Computed values

Crystal, Functional, Remark, Shortest silicon-silicon bond from adsorbate to surface [Å], Minimum adsorbate–surface Si–Ti distance [Å], Minimum adsorbate–surface I–Ti distance [Å], Largest I-Si bond length inside the adsorbate [Å]
adsorbed SiI₂ on Si–Ti-terminated C54-TiSi₂(131) (lattice constants ordered a < b < c), rev-vdW-DF2, "some starts fell apart, so it may be short-lived", 2.39, 2.55, 2.83, 2.65